Within r2SCAN on HSE06 geometries, a La–H defect pair (La_Hf–H_i) in HZO (HfZrO4) (Pc, #7) (polar orthorhombic phase, Hf and Zr in alternate (001) planes, charge -1, spin 1/2, about C1 symmetry, nucleus: O with 1 H at 1.02 Å, 1 Hf at 2.09 Å, 1 Zr at 2.22 Å and 1 La at 2.48 Å, 3.51 Å from the atom with the most spin) (remark: this charge is never the stable one) is found to have a quadrupole coupling eQVzz/h of ¹⁷O of -6.43 MHz and a net spin on the atom (in its Voronoi cell) of 0.072 electrons. C on N's site next to C on N's site in wurtzite AlN (P63mc) (charge +3, spin 1/2, about Cs symmetry, nucleus: Al with 3 N at 1.81 to 2.19 Å, 2 C at 1.93 to 2.24 Å and 2 Al at 2.61 Å, 2.24 Å from the atom with the most spin) was studied in PBEsol on HSE06 geometries (remark: the isotropic part lacks core polarization), where its isotropic ²⁷Al hyperfine coupling a equals 151 MHz and its axial ²⁷Al hyperfine coupling b (A∥ = a + 2b) equals 14.2 MHz. gaseous TaF4(NCO) (name: tetrafluoro(isocyanato)tantalum) was studied in G0W0@ωB97X-D3(BJ)//ωB97X-D3(BJ) (remark: not checked against measurements), where its binding energy of occupied level 13 (counted from the highest, with levels of like energy grouped) equals 19.3 eV, its binding energy of occupied level 14 (counted from the highest, with levels of like energy grouped) equals 29.8 eV, its binding energy of occupied level 15 (counted from the highest, with levels of like energy grouped) equals 35.3 eV, its binding energy of occupied level 16 (counted from the highest, with levels of like energy grouped) equals 36.0 eV and its binding energy of occupied level 17 (counted from the highest, with levels of like energy grouped) equals 37.0 eV. Within rev-vdW-DF2//r2SCAN+rVV10, Cl2 adsorbed on Ge(100)-(2×1), with one OH and one H on each dimer, and every OH on the same side of the row (coverage 0.78 per nm², reacted: split into Cl (on Ge) and Cl (unbound), 1 Cl-Cl bond opened) (remark: not checked against measurements; other products may be lower) is found to have a reactive adsorption energy from the gas (negative if exothermic) of -3.12 eV. Within r2SCAN+rVV10, a boron adatom on tungsten (100) (remark: not checked against measurements; the program warned about an electronic state; the slab's magnetism may be an artefact) is found to have an adsorption energy from the free atom (negative if bound) of -7.967 eV. Within LAK on r2SCAN geometries, an O atom (bonded to 2 In and 2 Zn; 3.68 Å from the defect) at an O vacancy (charge +2; the missing O was bonded to 3 In and 1 Zn; nearest metals Zn at 2.0 Å, In at 2.4 Å, In at 2.5 Å, In at 2.6 Å and In at 3.3 Å) in amorphous In-Zn-O with In:Zn = 2:1 (remark: such values missed their lab check; a learned potential made the glass) is found to have a quadrupole coupling C_Q of ¹⁷O of -1.11 MHz. B on C's site next to Mg on Si's site in 4H-SiC (P63mc) (on the quasi-cubic site of C and the quasi-cubic site of Si, net spin 1 μB at charge +2 and 2 μB at charge +1) was studied in HISS (remark: it has rearranged away from the named sites; one charge is never the lowest (negative U); the same atoms are lower as another defect), where its mass-weighted displacement ΔQ between the charge states (+2/+1) equals 1.57 amu^½ Å and its largest displacement of an atom between the charge states (+2/+1) equals 0.18 Å. An O atom (bonded to 2 In and 2 Zn at 2.04 to 2.13 Å) in amorphous In-Zn oxide (In:Zn = 1:2) (defect-free, quenched sample 6) was studied in HSE06 on r2SCAN geometries (remark: such values missed their lab check; a learned potential made the glass; the sign means little, as η is near 1), where its quadrupole coupling C_Q of ¹⁷O equals -2.24 MHz. The etch step (*N)SiF3 + COF2(g) → *N(COF) + SiF4(g) (COF2 breaking the last Si-N back bond; once the site has reacted with 2 HF; the site also has a dative bond) on β-Si3N4(0001) with surface group densities of 6.0 nm⁻² for NH2 and 6.0 nm⁻² for NH (simulation cell of 1.50 nm²) was studied in r2SCAN+rVV10 (remark: not checked against measurements; the reference surface relaxed to a lower form), where its adsorption energy before reaction (negative if bound) equals -0.46 eV and its reaction energy (from the separated reactants to the separated products, at the best site found) equals -1.16 eV. The reaction Zr-O + NH3 → Zr-NH2 + H-O of one molecule with one Zr-O bond in ZrSiO4 in the amorphous state (one typical site: 2.24 Å bond, attacked Zr with 6 O neighbors, leaving O with 1 Si and 2 Zr neighbors, angles to the bond 106° and 129°) was studied in PBE0-D3(BJ) on r2SCAN+rVV10 geometries (remark: a learned potential made the glass), where its calculated gap of the cell at Γ (before the molecule comes) equals 6.17 eV and its calculated gap of the cell at Γ (with the molecule beside it, before it reacts) equals 6.15 eV. Within a mean-field microkinetic model on r2SCAN+rVV10//rev-vdW-DF2 (worse than guessing on published processes), thermal ALD of Ir on Ir(211) from Ir(MeCp)(chd), then H2O (doses: 10 Pa for 2 s then 100 Pa for 10 s, with 5 s purges, chd: 1,3-cyclohexadiene) (remark: this model missed its lab check; every site acts as a step edge in the model; the precursor already loosens a ligand as it lands; the model has no sink for the precursor's carbon, so any that stays limits growth; no growth of Ir, with solid C favoured; that may be false, as this functional puts deposition too far uphill) is found to have a net Ir growth per cycle (100 °C) of 0.00 atoms/nm². A Sc–Zr defect pair (Sc_Hf–Zr_Hf) in ferroelectric orthorhombic hafnium oxide (charge 0, spin 1/2, about C1 symmetry, nucleus: Sc with 7 O at 2.11 to 2.30 Å, part of the defect, 2.16 Å from the atom with the most spin) was studied in HSE06 hybrid DFT (remark: transition-metal guests' couplings missed their lab check; the electron may be partly the host's own), where its principal ⁴⁵Sc hyperfine value (smallest in size) equals -14.1 MHz, its principal ⁴⁵Sc hyperfine value (middle in size) equals -14.6 MHz, its principal ⁴⁵Sc hyperfine value (largest in size) equals -15.2 MHz and its core-polarization part of the isotropic ⁴⁵Sc hyperfine coupling equals 1.43 MHz. Within r2SCAN with half a core hole, an O atom (neighbours In at 2.18 Å (which has 5 O), In at 2.26 Å (6 O), In at 2.28 Å (6 O), In at 2.32 Å (5 O); 2.53 Å from the defect) at an O vacancy (charge +2; the missing O was bonded to 4 In; nearest metals In at 2.3 Å, In at 2.4 Å, In at 2.6 Å, In at 2.7 Å and Ga at 3.3 Å) in In-Ga-Zn oxide (amorphous, 3:2:1 metal atomic ratio) (remark: such values missed their lab check; a learned potential made the glass; the structure isn't a minimum in HSE06) is found to have a shift of the onset of the O K-edge absorption (relative to the same atom without the defect) of -0.17 eV and a shift of the centroid of the O K-edge absorption (relative to the same atom without the defect) of 0.04 eV. dissociation of adsorbed Si3H8 into SiH3SiHSiH3* and H* on Si-terminated NiSi2(111) bearing 7.8 CO per nm² (in-plane cell area 1.15 nm²) was studied in harmonic transition-state theory on r2SCAN+rVV10//rev-vdW-DF2 (remark: the same calculation in rev-vdW-DF2 missed its lab check on clean surfaces' barriers; the surface itself rearranges; the layer rearranges into a lower form than its reference; an adsorbed state may be short-lived; the layer has a lower arrangement that the search missed; counts from the reactant's rearranged layer; the top may be too high, as its layer is in a higher form than the reactant's; the layer is metastable), where its log10 of the forward rate constant in s⁻¹ (200 °C) equals 3.0, its log10 of the forward rate constant in s⁻¹ (300 °C) equals 4.5 and its log10 of the forward rate constant in s⁻¹ (400 °C) equals 5.6. the SiF3CH3 + Al(CH3)3 → SiF2(CH3)2 + Al(CH3)2F TS (ligand exchange, gas phase) (on the singlet potential energy surface) was studied in ωB97X-D3(BJ), where its Si-F distance (breaking bond) equals 1.83 Å, its Si-F Mayer bond order (breaking bond) equals 0.57, its Al-C distance (breaking bond) equals 2.15 Å, its Al-C Mayer bond order (breaking bond) equals 0.50, its Si-C distance (forming bond) equals 2.10 Å and its Si-C Mayer bond order (forming bond) equals 0.75. Within DD-PBE0 on HSE06 geometries, the Ni interstitial (Ni_i) in alpha-alumina (R-3c, #167) (charge -1, spin 1/2, about C1 symmetry, nucleus: O with 4 Al at 1.81 to 2.01 Å and 1 Ni at 2.22 Å, 2.22 Å from the atom with the most spin) (remark: this charge is never the stable one) is found to have an isotropic ¹⁷O hyperfine coupling a of -215 MHz, an axial ¹⁷O hyperfine coupling b (A∥ = a + 2b) of -11.3 MHz, a quadrupole coupling eQVzz/h of ¹⁷O of 1.27 MHz and a net spin on the atom (in its Voronoi cell) of 0.092 electrons.